Simulation summary

formula	space group	method	result
Eu2 O8 Sn3	C2/m	DFT (r2SCAN)	computed electronic band gap 0.00 eV
Eu1 In1 Pd1	P-62m	DFT (r2SCAN)	(ρλ)_max (worst transport axis) 33.0 ×10⁻¹⁶ Ω m²
Ga1 P2 Pd7 Te2	I4/mmm	DFT (r2SCAN)	ωp 4.83 eV; Fermi velocity vF (rms) 7.83 ×10⁵ m/s; product of resistivity and mean free path 18.1 ×10⁻¹⁶ Ω m²; smallest intraband plasma frequency 1.73 eV; maximum plasma frequency 5.78 eV; resistivity × MFP along the best axis 13.2 ×10⁻¹⁶ Ω m²
F6 Fe1 Mg1 Rb1	Imma	hybrid DFT (HSE06)	computed lowest direct bandgap 5.15 eV